First-principles data

| Formula | Method | Result |
|---|---|---|
| Nb on Mo's site beside O on S's site in free-standing monolayer 2H-MoS2 | r²SCAN+rVV10 | favoured charge state q for EF in the middle of the gap -1 e |
| As_S defect in a free-standing 2H-WS2 monolayer | HSE06 | favoured charge state q for EF in the middle of the gap -1 e; upper end of the range of stable charges 0.00 e; lowest stable charge state -1 e |
| Mo_ad on free-standing ML 2H-WSe2 | r²SCAN+rVV10 | favoured charge state q for EF in the middle of the gap 0.00 e |